DFT results

At the harmonic transition-state theory on r2SCAN+rVV10//rev-vdW-DF2 level, the reaction CH3CH* → CH3* + CH* on Si-terminated tetragonal MoSi2(112) (remark: the same calculation in rev-vdW-DF2 missed its lab check on barriers) shows a log10 of the forward rate constant in s⁻¹ (200 °C) of -6.3, a log10 of the forward rate constant in s⁻¹ (300 °C) of -2.9 and a log10 of the forward rate constant in s⁻¹ (400 °C) of -0.5.